First-principles data

At the DFT-PBE level, RuCoPtSi6 [P3m1] shows a density of states within about 0.2 eV of the Fermi energy of 0.354 states/eV per atom.